First-principles data

Ge1 N8 Si5 (R3̄m), neutral N vacancy (next to 4 Si), cell size N_atoms = 28 by PBE+D3(BJ) (remark: doubtful: the moment doesn't fit the electron count, so bands are partly filled on this k-mesh) => net spin magnetisation per cell 0.619 μ_B, maximum site-projected spin moment 0.213 μ_B
LiH (Fm-3m), (110) surface, 14.2 Å film by PBE => calculated smallest valence-to-conduction band gap at the same k-point 3.045 eV
hexagonal La2O3 (P-3m1), (0001) surface, 6.0 Å film by LDA => VBM depth below vacuum 5.86 eV
(100)-oriented Cd1 S3 Zn2 surface (I4̄m2), slab thickness = 3.9 Å by PBEsol+D3(BJ) => E_vac − E_CBM 3.51 eV
Al3 In1 Sb4 (P4̄3m), neutral H interstitial, cell size N_atoms = 32 by PBEsol0 => net spin magnetisation per cell 1 μ_B, maximum site-projected spin moment 0.107 μ_B
S1 Sb4 Se5 (Cm) by PBE+D3(BJ) => energy of mixing ΔE_mix (reference states: Sb₂S₃ and Sb₂Se₃, both in space group R3̄m) 5.778 meV per atom
WMoO6 (Pm), sheet, 1 layer by rev-vdW-DF2 => E_f -2.12 eV/atom
Ga7 Te10 (R32), neutral Te vacancy (site 2 of 5), cell size N_atoms = 34 by r²SCAN => mean radial shift ⟨Δr⟩ of the defect's first neighbours (negative if inward) -0.281 Å, maximum host-atom displacement 0.558 Å
Hg1 S2 Se2 Zn3 (Amm2) by LDA => E_f -0.59 eV/atom
(100)-oriented eta2-AlCu surface, slab thickness = 4.0 Å by SevenNet-0 (machine-learned potential) => γ_surf 1.11 J m-2
SnGeSe2 (Pmc21), sheet, 1 layer by optB88-vdW (remark: doubtful) => E_vac − E_CBM 3.87 eV
(100)-oriented O2 Si1 surface (Pna2₁), slab thickness = 10.2 Å by HSE06@PBE => VBM depth below vacuum 8.23 eV; vs expt.: O2 Si1 (amorphous): ionisation energy = 9.4 eV
N8 Si3 Zr3 (R3), neutral N vacancy (next to 1 Si), cell size N_atoms = 28 by LDA => net spin magnetisation per cell 1 μ_B, maximum site-projected spin moment 0.366 μ_B
(101̄0)-oriented B35 FeGe surface, slab thickness = 7.2 Å by PBE => density of states within about 0.2 eV of the Fermi energy 0.865 states/eV per atom, degree of spin polarisation around EF -22.25 %, maximum site-projected spin moment 2.224 μ_B
Ge3 Si2 Sn1 (P3m1) by PBEsol => bulk modulus B 69 GPa
(100)-oriented In2 N5 Sc2 Y1 surface (C2/m), slab thickness = 9.4 Å by PBE (remark: doubtful: it includes the strain energy of another functional's geometry) => γ_surf 2.16 J m-2